DFT results

c-boron nitride, O replacing N neighboring a vacant B site, charge +1, spin 3/2, about C3v symmetry, nucleus: B with 4 N at 1.56 to 1.57 Å, 3.81 Å from the atom with the most spin, mean of 3 alike
functional: DD-PBE0 on HSE06 geometries
remark: a state with opposed spins is lower; not HSE06's ground state
isotropic hyperfine parameter a for ¹¹B: 0.72 MHz
¹¹B anisotropic hyperfine constant b (A∥ = a + 2b): 0.45 MHz
¹¹B quadrupolar coupling constant CQ: 0.12 MHz
local spin population from Voronoi analysis: 0.006 electrons

α-cristobalite SiO2(101) surface with 4.9 single silanol groups per nm², W atom (in C2H5Cl3W; bonded to C and 3 Cl, and to O of the surface) of the adsorbed product of the step O-WCl4* + BEt3 → O-WEtCl3* + BEt2Cl (earlier: WCl5 binds at O-H and loses Cl as HCl), coverage = 0.61/nm2
functional: HSE06 ΔSCF on r²SCAN+rVV10 geometries
remark: its lab check passed, but had no case like this; its calibration, in a metal, may not carry over; the product may have lower forms; about the mean of a spin-split line; less sure for a transition metal in a compound
W 4f7/2 core-level binding energy (CLBE, from the surface's pre-adsorption vacuum level, aligned to one measured peak): 41.01 eV

protonolysis reaction TaBr5(g) + H2O2(g) → Ta(OOH)Br4(g) + HBr(g)
functional: transition-state theory with Eckart tunneling on ωB97M-V//ωB97X-D3(BJ)
remark: this method missed its lab check on rates
log10 k at 100 °C (high-pressure limit, k in cm³ molecule⁻¹ s⁻¹): -16.3
log10 k at 200 °C (high-pressure limit, k in cm³ molecule⁻¹ s⁻¹): -15.8
log10 k at 300 °C (high-pressure limit, k in cm³ molecule⁻¹ s⁻¹): -15.5
log10 k at 400 °C (high-pressure limit, k in cm³ molecule⁻¹ s⁻¹): -15.2

clean monoclinic HfO2(-111) surface, band of the antisymmetric Mo-F stretch of F bonded to Mo (one mode per cell) at the reacting site after the step MoF6 → MoF5* + F*, simulation cell of 1.3 nm²
functional: r²SCAN+rVV10
remark: other bonds also changed, which the equation doesn't show; the product may have lower forms
average interatomic distance in the bonds that stretch: 1.847 Å
Cartesian interatomic force constant along the bond: 22.9 eV/Å²

zinc-blende gallium(III) arsenide, Ga antisite on the As site neighboring Te replacing As, charge 0, spin 1/2, about Cs symmetry, nucleus: Ga with 1 Ga at 2.39 Å, 2 As at 2.44 Å and 1 Te at 2.77 Å, 2.39 Å from the atom with the most spin
functional: r²SCAN on HSE06 geometries
remark: the isotropic part lacks core polarization; in a test radical the isotropic part was over 25% off the all-electron value
isotropic hf interaction constant a of ⁶⁹Ga: 216 MHz
Ga-69 dipolar hyperfine constant A_dip (A∥ = A_iso + 2A_dip): 13.5 MHz

amorphous Ga-Zn oxide (Ga:Zn = 5:1), O atom (bonded to 3 Ga; 2.81 Å from the defect) at interstitial H (charge -1; as H on metal; nearest metals Ga at 1.5 Å, Ga at 2.5 Å, Ga at 2.8 Å, Ga at 2.9 Å and Ga at 2.9 Å)
functional: r²SCAN
remark: not checked against measurements; a learned potential made the glass; usually not the lowest form at this charge; includes a lasting rearrangement of the glass; without the cell's charged background, about 0.2 eV higher per unit of positive charge; with the core hole its sign may differ
initial-state chemical shift of the O 1s binding energy from its mean in the defect-free film: 0.36 eV
initial-state O 1s core-level binding energy shift relative to the same atom in the defect-free structure: 0.05 eV

bixbyite indium sesquioxide (Ia-3, no. 206), Ga replacing In neighboring Mo replacing In, charge +1, spin 1, on the In site with 6 O at a mean 2.18 Å and the In site with 6 O at a mean 2.19 Å, about C1 symmetry, nucleus: In with 6 O at 2.13 to 2.26 Å, 3.38 Å from the atom with the most spin
functional: r²SCAN on HSE06 geometries
remark: the isotropic part lacks core polarization
Fermi contact hyperfine parameter a of ¹¹⁵In: 138 MHz
b(¹¹⁵In) (A∥ = a + 2b): 2.15 MHz

bare Ir(111) substrate, ordered monolayer of the carboxylic acid C7H6O2 (R-COOH → RCOO* + ½ H2, R = phenyl), packing density 5.24 molecules/nm², 2 per supercell
functional: optB88-vdW on rev-vdW-DF2 geometries
remark: this kind of calculation missed its lab check; such changes were mostly too negative; noisy by about 0.05 eV
work function change upon coating: -2.44 eV

clean Cu2O(111), Si atom (in C3H9Si; bonded to 3 C, and to O of the surface) of reacted SiHMe3 (split into C3H9Si (on O) and OH (with O from the slab, with no bond to the surface)), coverage = 0.81/nm2
functional: HSE06 ΔSCF on r²SCAN+rVV10 geometries
remark: its lab check passed, but had no case like this; another termination may be more stable; the surface is metastable, as it has a lower form; includes a rearrangement of the slab; other products may be lower
Si 2p3/2 core-level binding energy (CLBE, from the surface's pre-adsorption vacuum level, aligned to one measured peak): 106.56 eV

α-calcium fluoride, La replacing Ca neighboring Na replacing Ca, energetically preferred configuration in each charge state
functional: DD-r²SCAN
remark: not checked against measurements
relaxation volume at charge +1, Fermi level at the top of the valence band: 12.0 Å^3
Ω_rel for q = +1 with EF at the conduction-band minimum: 23.4 Å^3

amorphous In-Ga oxide (In:Ga = 3:1), O atom (bonded to 2 In and 2 Ga at 2.00 to 2.16 Å), defect-free, quenched sample 6
functional: HSE06 on r²SCAN geometries
remark: such values missed their lab check; a learned potential made the glass
¹⁷O quadrupolar coupling constant C_Q: -1.75 MHz

sublimation Ga2(NHtBu)2(NMe2)4(s) → Ga2(NHtBu)2(NMe2)4(g), P21/c molecular solid, 2 f.u. in each primitive cell, hypothetical packing borrowed from the analogous aluminum compound
functional: r²SCAN+rVV10//rev-vdW-DF2
remark: the same calculation in rev-vdW-DF2 missed its lab check on differences between like compounds
static energy of sublimation ΔE_sub, phonons and molecular vibrations excluded: 146.0 kJ/mol
enthalpy of sublimation at 298 K, estimated as the static sublimation energy minus 2RT: 141.1 kJ/mol

a free-standing (001) film of 6 cation layers cut from polar orthorhombic (Pca21) Hf0.5Zr0.5O2, polar axis c, Hf and Zr in alternate planes, 1×2 cell, with 2 × (OH⁻ added on the positive face and H⁺ added on the negative face), doped with 2 Lu for Hf and 1 O vacancy per 53 Å² cell, dopants in the outermost cation layer at the polarization's positive face
functional: LDA on r²SCAN+rVV10 geometries
remark: not checked against measurements; includes a lasting rearrangement of the host
solution energy of Lu taking up bixbyite Lu2O3 and giving off monoclinic HfO2: -0.078 eV per Lu

amorphous 2:1:3 indium-gallium-zinc oxide, O atom (bonded to 1 In and 2 Ga; 3.97 Å from the defect) at interstitial H (charge -1; as a hydroxyl; nearest metals Zn at 2.3 Å, Zn at 2.3 Å, Zn at 2.5 Å, Zn at 2.6 Å and Zn at 2.8 Å)
functional: LAK on r²SCAN geometries
remark: such values missed their lab check; a learned potential made the glass; metals trap two of the electrons, and in HSE06 such forms are almost never as stable as charge +1; includes a lasting rearrangement of the glass
¹⁷O quadrupolar coupling constant C_Q: 4.02 MHz

diamond cubic silicon (Fd-3m, no. 227), substitutional Mn dopant, q = +1, 2 unpaired spins
functional: HSE
remark: from a small supercell, whose images affect the defect strongly
d_Mn–Si (4 nearest Si): 2.49 Å
Mn–Si bond-stretching stiffness for each of the 4 Si atoms closest to Mn: 5.0 eV/Å²

ordered Hf0.5Zr0.5O2 (Pc, no. 7), Si replacing Hf, μ_tot(q = 0) = 0 μB, μ_tot(q = -1) = 1 μB, q = 0 in a metastable atomic configuration
functional: r²SCAN
remark: the host also self-traps holes; from an extrapolated curve; such barriers missed their lab check, and real ones can be far lower
ΔEb for h⁺ capture (Marcus), initial charge state -1: 0.78 eV

CCCHCC adsorbed on (110)-oriented, Al/Co-terminated CoAl after prior adsorption of 3.3 I atoms per nm², A = 0.91 nm²
functional: rev-vdW-DF2
remark: this method missed its lab check on clean surfaces
formation energy relative to CH4(g) and H2(g): 7.81 eV
change in adsorption energy relative to the clean surface (positive = weaker binding): 0.87 eV

diffusion of the pair of substitutional Sn and a vacancy on Si sites in bulk tetragonal MoSi2
functional: r²SCAN
remark: this method missed its lab check
migration energy: 0.85 eV

post-reactive complex in the gas-phase reaction of Hf(CH3O)4 with HCOOH to give Hf(CH3O)3(HCOO) and CH3OH, S = 0
functional: ωB97X-D3(BJ)
ΔS(298 K, 1 bar) relative to separated reactants: -160.6 J/(mol K)
net Hirshfeld charge on the first reactant moiety: 0.08 e

(Y, Al) co-substituted perovskite BaTiO3 (6 Y on Ba sites and 6 Al on Ti sites per 8 formula units), single SQS, unstressed, space group Cc (No. 9)
functional: r²SCAN+rVV10
remark: not checked against measurements
Y effective coordination number: 8.3
maximum Y displacement from the ideal position: 0.27 Å
mean aluminum–ligand distance: 1.912 Å
minimum bond length around Al: 1.873 Å
Al effective coordination number: 6
maximum Al displacement from the ideal position: 0.07 Å

amorphous indium gallium oxide with an atomic In:Ga ratio of 1:2, Ga atom (bonded to 4 O and 1 H; to 5 O without the defect; 1.72 Å from the defect) at an O vacancy with one H 3.6 Å away (charge -1; as H on metal; the missing O was bonded to 1 In and 2 Ga; the metals nearest to the vacant site are In at 1.5 Å, Ga at 1.7 Å, In at 2.5 Å, Ga at 3.0 Å and Ga at 3.3 Å)
functional: r²SCAN
remark: such values missed their lab check; a learned potential made the glass; metals trap two of the electrons, and in HSE06 such forms are almost never as stable as charge +1
⁷¹Ga quadrupolar coupling constant C_Q: 13.3 MHz
quadrupolar asymmetry parameter ηQ: 0.47

gaseous Cr(CO)4(OH2), name: aquatetracarbonylchromium
functional: ωB97X-D3(BJ)
Hirshfeld charge q(Cr): 0.27 e
minimum Hirshfeld charge on a single CO ligand: -0.15 e
max. signed Hirshfeld charge on one CO ligand: -0.10 e
HPA charge on the aquo ligand: 0.24 e

a Ge dangling bond (backed by three Si) with added Cl near the interface of SiO2 on relaxed Si0.75Ge0.25(001), 0.6 Å into the Si0.75Ge0.25 from interface 2
functional: HISS
remark: one site in one model; the site was built around H, so may be tight; a lower structure may be missing; not checked against measurements
detachment energy of chlorine as a free atom, with the charge state staying at 0: 3.14 eV
chlorine binding energy referenced to the free atom (Fermi energy at the Si0.75Ge0.25 valence-band maximum, positive if favourable): 3.14 eV
BE w.r.t. free Cl atom (positive = bound, midgap EF in Si0.75Ge0.25): 3.14 eV
binding energy relative to an isolated Cl atom with the Fermi level at the conduction band minimum of Si0.75Ge0.25 (positive = bound): 2.50 eV

rutile titania, Al replacing Ti neighboring a H interstitial defect, charge 0, C1 symmetry, atom: the defect's Al, with 6 O and 1 H as neighbours
functional: r²SCAN
remark: the perfect host has unstable modes in r2SCAN
Einstein wavenumber ν̃_E in the stiffest direction with the remaining atoms held fixed: 457 1/cm
ν̃_E (intermediate-stiffness axis, all other atoms fixed): 388 1/cm
single-atom vibrational frequency in the softest direction with all other atoms frozen: 355 1/cm